First-principles data

Crystal  Symmetry  System  Method  Remark  Result
CaMn4O8  R-3m  -  DFT-PBEsol  -  near-Fermi-level density of states (DOS, window half-width ≈ 0.4 eV) 0.392 states/eV per atom; spin polarisation of the electronic states near the Fermi level -98.57 %; largest single-site spin moment (m_max) 2.121 μ_B
NiCoCaAs2  I-4m2  -  RPBE  -  near-Fermi-level density of states (DOS, window half-width ≈ 0.2 eV) 0.727 states/eV per atom; spin polarisation of the electronic states near the Fermi level -35.57 %; largest single-site spin moment (m_max) 0.721 μ_B
Hf5SiN8  I-4  at a pressure of 4 GPa  HSE06@PBE  -  theoretical minimum direct band gap 2.706 eV
WTa  Cmme  under biaxial strain of -1% in the (100) plane  DFT-r2SCAN  -  volume 16.7 Å³/atom
ScSbSeTe2  -  2D form, uniaxial Δa/a_0 = +1%, with a the shortest lattice vector  RPBE  doubtful: the k-points may have missed a band edge, or a crossing of bands  ionisation energy 5.68 eV
Fe2LaSi2  I4/mmm  -  DFT-PBE  -  near-Fermi-level density of states (DOS, window half-width ≈ 0.2 eV) 0.688 states/eV per atom; Drude ħω_p (rms average over x, y and z) 3.377 eV; free-carrier plasma energy in the ab plane 2.674 eV; free-carrier plasma energy in the c direction 4.461 eV; mean ρ_0 × λ over crystal directions 15.46 10⁻¹⁶ Ω m²; bulk resistivity × MFP, basal plane 23.95 10⁻¹⁶ Ω m²
ZnCaO2  P-4m2  -  MACE-MPA-0+D3(BJ) (machine-learned potential)  -  lowest zone-centre optic mode frequency (negative when imaginary) 171.7 cm-1
Ti3GeO8  Immm  -  rigid-ion Morse (force field)  -  volume 10.2 Å³/atom
Zn3GeO4  R3m  -  DFT (LDA)  -  electron band mass 0.16 m_e
GaInAsSb  Pmm2  under biaxial strain of +2.4% in the (100) plane  DFT-r2SCAN  -  volume 29.7 Å³/atom
Ge2SiN4  I-42d  -  DFT-PBE  -  electron band mass 0.29 m_e
Au5Pd  R32  -  MACE-MPA-0 (machine-learned potential)  -  E_form -0.04 eV/atom